Simulation summary

Experimentally, Ba0.5Sr0.5TiO3 (alloy, Pm-3m) has an optical gap of 3.2 eV (film, spin-coated at 8000 rpm on Si, annealed at 850 C, Tauc plot from reflectance).
Task: estimate the rev-vdW-DF2 result for Ti2SrBaO6 [Amm2, #38] (under biaxial strain of -0.5% in the (010) plane).
Answer: calculated band gap 2.0 eV

Q: What does GLLB-SC give for a 2D sheet of Sb2STe2 (isotropic in-plane strain of +2.4%)?
A: The calculated band gap is 1.5 eV.